DFT results

clean TiN(100), surface Ti atom (bonded to 5 N, and to N of the adsorbate; 0.2 Å above the adsorbate-free surface's top heavy atom) beside intact adsorbed NH2, coverage 0.86 per nm² | PBEsol ΔSCF on r2SCAN+rVV10 geometries (remark: its lab check passed, but had no case like this; its calibration, in a metal, may not carry over) | BE(Ti 2p3/2) relative to the Fermi edge with single-line experimental calibration: 455.28 eV